Within CCSD(T)//ωB97X-D3(BJ), the gas-phase dissociation InH3(OMe2) → InH3 + Me2O (remark: not checked against measurements) is found to have a BDE at 0 K of 0.62 eV.
Within CCSD(T)//ωB97X-D3(BJ), the reaction ReO₃(g) → ReO₂(g) + O(g) (remark: not checked against measurements; some of this molecule's thresholds have a large triples correction) is found to have a BDE at 0 K of 6.51 eV.
the dissociation of gaseous SiF₂(OH)₂ into SiF₂(OH) and OH was studied in PBE0-D3(BJ)//ωB97X-D3(BJ) (remark: not checked against measurements), where its BDE at 0 K equals 5.68 eV.
the gas-phase dissociation Zn(OH)(iPr-amd) → Zn(OH) + iPr-amd (iPr-amd: N,N'-diisopropylacetamidinato) was studied in r²SCAN-D4//ωB97X-D3(BJ) (remark: not checked against measurements), where its BDE at 0 K equals 3.53 eV.
the gas-phase dissociation AlH2(tBu) → AlH2 + tBu was studied in ωB97M-V//ωB97X-D3(BJ) (remark: not checked against measurements), where its BDE at 0 K equals 2.97 eV.
the gas-phase dissociation WO(OMe)2 → WO(OMe) + OCH3 was studied in B2GP-PLYP-D3(BJ)//ωB97X-D3(BJ) (remark: not checked against measurements), where its BDE at 0 K equals 5.10 eV.
Within r²SCAN-D4//ωB97X-D3(BJ), the gas-phase dissociation AlH2(SMe) → AlH2 + SMe (remark: not checked against measurements) is found to have a BDE at 0 K of 3.73 eV.
the gas-phase dissociation Fe(C4H6) → Fe + 1,3-C4H6 (ligand: butadiene) was studied in ωB97M-V//ωB97X-D3(BJ) (remark: not checked against measurements), where its BDE at 0 K equals 0.75 eV.
the gas-phase dissociation AlMe(NMe3) → AlMe + NMe3 was studied in CCSD(T)//ωB97X-D3(BJ) (remark: not checked against measurements), where its BDE at 0 K equals 0.59 eV.
Within ωB97M-V//ωB97X-D3(BJ), the gas-phase dissociation AlH2(SMe) → AlH(SMe) + H (remark: not checked against measurements) is found to have a BDE at 0 K of 3.63 eV.
the reaction SeO₂F(g) → SeO₂(g) + F(g) was studied in PBE0-D3(BJ)//ωB97X-D3(BJ) (remark: not checked against measurements), where its BDE at 0 K equals 1.93 eV.
Within PBE0-D3(BJ)//ωB97X-D3(BJ), the gas-phase dissociation MoOBr3 → MoBr3 + O (remark: not checked against measurements) is found to have a BDE at 0 K of 5.88 eV.